Calculated properties

When C<sub>5</sub>TaTi<sub>4</sub> [R-3m, rhombohedral] (uniaxial strain ∥ [0001]: +1.5%) is calculated with DFT-r2SCAN, the volume is 10 Å³ per atom.